formula, symmetry, functional, result
tetragonal Hf3Se2, "I4/mmm, tetragonal", rev-vdW-DF2, ρ 10.99 g/cm^3; E_compound − E_competing phases 39 meV per atom; density of states at the Fermi level 0.34 per eV per atom
tetragonal AgZn2AlSe4, "I-42m, tetragonal", r²SCAN, ρ 5.11 g/cm^3; E_compound − E_competing phases 10 meV per atom; E_coh 3.22 eV atom⁻¹